Simulation summary

crystal, space group, system, functional, remark, "activation energy for fluorine migration in all three dimensions by the vacancy mechanism, calculated with HSE06 [eV]"
CuF6Sr2, #64, "ion: F, by: vacancy, directions: 3", "a search for hops corrected in HSE06 (with a learned potential, which alone relaxed some or all structures)", here with no correction for the supercell's size, 0.686